Calculated properties

r²SCAN+rVV10 gives an Al atom (in C2H6Al; bonded to 2 C, and to Si of the surface) of the adsorbed product of the step Si-H* + AlMe3 → Si-AlMe2* + CH4 on H-terminated Si(100)-(2×1) (one H per dimer atom) (areal coverage of 0.85 per square nanometer) (remark: the product may have lower forms) a bond distance R(Al–C) of 1.95 Å, a r(Al_ads–Si_surf) of 2.45 Å and a height along the surface normal, measured from the adsorbate-free slab's topmost heavy atom of 2.3 Å.